DFT results

When carbon dioxide (space group P4$_2$/mnm, no. 136) (at 2 GPa) is calculated with r2SCAN+D3(BJ), the m$_e$* is 0.76 m₀.